Simulation summary

rev-vdW-DF2 gives CHCHCHCHCHCHCCH* on Al-terminated θ-CuAl2(001) a minimum adsorbate–surface C–Al distance of 2.00 Å and a longest C–C bond in the adsorbed species of 1.53 Å.